r2SCAN+rVV10 run on PdPtSe2O6 [P-1] (remark: doubtful: the cell and its end members may not have kept one structure) finished: mixing energy relative to PdSeO₃ and PtSeO₃ in the P21/m structure = -0.613 meV/atom